{"compound": "EtSH adsorbed on bare Cu(111)", "system": "coverage 1.14 per nm², intact", "method": "vdW-DF2", "shortest bond length between an S atom of the adsorbate and an Cu atom of the surface [Å]": 2.59}